{"compound": "Ba6O5Se", "space_group": "No. 12", "method": "r2SCAN shifted to the HSE06 gap", "zero-frequency electronic refractive index": 2.01, "electronic contribution to the dielectric constant": 4.03, "index of refraction at 589 nm": 2.07, "static electronic birefringence": 0.010, "optical birefringence at 589 nm": 0.013, "νd": 19}
{"compound": "Cs3Pb2PaS6", "space_group": "No. 12", "method": "r2SCAN+rVV10 shifted to the HSE06 gap", "index of refraction at 589 nm for light polarized perpendicular to the ab-plane": 2.34, "nb(589 nm)": 2.56, "na(589 nm)": 2.57}